(101)-oriented alpha-cristobalite SiO₂ with 4.9 Q3 Si-OH surface sites per nm², band of the Si-O stretch of OH bonded to Hf and Si (one mode per cell) at the reacting site before the step O-HfCl3* + Me2NNH2 → O-HfCl2(NHNMe2)* + HCl (earlier: HfCl4 binds at O-H and loses Cl as HCl), 1.6 nm² cell; rev-vdW-DF2 (remark: such values missed their lab check in r2SCAN+rVV10; less sure, as it couples to atoms that were held); harmonic vibrational wavenumber ν̃ 799 1/cm
pristine Mo(110) slab, band of the symmetric Ru-C stretch of CH bonded to two C and Ru (mixed with the symmetric Mo-Ru stretch of Ru bonded to five C and four Mo; one mode per cell) at the reacting site after the step RuCp2 → Ru(C5H5)* + C5H5*, 1.1 nm² cell; r2SCAN+rVV10 (remark: such values missed their lab check in r2SCAN+rVV10; the product may have lower forms); harmonic vibrational wavenumber ν̃ 309 1/cm; harmonic wavenumber ν̃ of the deuterated analogue (D instead of H) 304 1/cm
pristine Ru(0001) slab, band of the symmetric C-H stretch of CH2 bonded to C and three Ru (one mode per cell) at the reacting site before the step Et* → CH2=CH2* + H* (earlier: Et is adsorbed alone), 1.0 nm² cell; rev-vdW-DF2 (remark: such values missed their lab check in r2SCAN+rVV10); harmonic vibrational wavenumber ν̃ 2337 1/cm
β-Si3N4(0001) with 6.0 OH and 6.0 NH per nm², band of the Si-O stretch of O bonded to Hf and Si (mixed with the Hf-O stretch of O bonded to Hf and Si; one mode per cell) at the reacting site after the step O-H* + HfCl4 → O-HfCl3* + HCl, 1.5 nm² cell; r2SCAN+rVV10 (remark: such values missed their lab check in r2SCAN+rVV10; the product may have lower forms); harmonic vibrational wavenumber ν̃ 1017 1/cm; harmonic wavenumber ν̃ of the deuterated analogue (D instead of H) 1014 1/cm
HZO (Pc), (C_O + Vac_O) complex, polar orthorhombic phase, Hf and Zr in alternate (001) planes, charge +2, at a 3-fold site of O, C1 symmetry, local vibrational mode: the only one, an asymmetric Zr-C-Hf stretch; r2SCAN (remark: its lab check passed, but had no case like this; may lie within the host's longitudinal optical band); ω_harm 831 1/cm; harmonic wavenumber ν̃ with the defect's carbon-12 atom replaced by carbon-13 805 1/cm; harmonic LVM frequency with one ¹⁶O located 1.57 Å from the defect C replaced by ¹⁸O 829 1/cm
α-Al₂O₃(0001) (hydroxylated, bridging OH: 15.3 nm⁻²), band of the bend of OH bonded to two Al and Hf (the lower in wavenumber of 2 such; one mode per cell) at the reacting site after the step O-H* + O-Hf(OH)3* → (O)2Hf(OH)2* + H2O (earlier: HfCl4 binds at O-H and loses Cl as HCl, then H2O replaces the grafted group's Cl with OH, releasing HCl (three times)), 1.4 nm² cell; PBEsol (remark: such values missed their lab check in r2SCAN+rVV10; the product may have lower forms); harmonic vibrational wavenumber ν̃ 849 1/cm
cubic Y2O3 (Ia-3), vacancy of O next to interstitial H, charge -1, C1 symmetry, local vibrational mode: the 3rd highest of 3; HSE06 at r2SCAN's lattice; ω_harm 1018 1/cm
clean Si(001)-2×1, gain peak (mostly the antisymmetric Ge-H stretch of GeH2 bonded to two Ge) in the infrared difference spectrum (after less before, reacting groups only, field normal to the surface, 20 cm-1 line width) of the step Ge2H6(g) → Ge2H5* + H* (at the two atoms of one dimer (bare Si and bare Ge)), 2.4 nm² cell; r2SCAN+rVV10 (remark: the product may have lower forms); harmonic vibrational wavenumber ν̃ 2143 1/cm
hydroxylated m-HfO₂(1̄11) (2.3 terminal OH and 2.3 μ-OH per nm²), band of the symmetric C-H stretch of CH2 bonded to two C (one mode per cell) at the reacting site after the step O-H* + Ru(EtCp)(dmpd) → O-Ru(EtCp)* + Hdmpd (dmpd = 2,4-dimethylpentadienyl), 1.3 nm² cell; r2SCAN+rVV10 (remark: such values missed their lab check in r2SCAN+rVV10; the product may have lower forms); harmonic vibrational wavenumber ν̃ 2994 1/cm; anharmonic wavenumber estimated from a Morse potential 2862 1/cm; harmonic wavenumber ν̃ of the deuterated analogue (D instead of H) 2181 1/cm